Calculated properties

formula  system  theory  remark  ³⁹K isotropic hyperfine parameter a [MHz]  b for ³⁹K (A∥ = a + 2b) [MHz]
zincite (ZnO)  substitutional K impurity at the Zn site, charge 0, spin 1/2, about Cs symmetry, nucleus: K with 5 O at 2.39 to 3.16 Å, part of the defect, 2.39 Å from the atom with the most spin  PBEsol on HSE06 geometries  another electronic state than HSE06's; the isotropic part lacks core polarization  -0.81  1.70